{"compound": "YSc2Al2N5", "space_group": "R3m", "method": "DFT-PBE", "remark": "doubtful: the gap is so narrow that the bands may be inverted", "conduction-band effective mass [m₀]": 0.31}